Computed values

Calculations on the (110) surface of Ni2Co3O8 (C2/m) (ending in O over O and Ni) with DFT-r2SCAN yield a surface energy of 1.39 J/m2.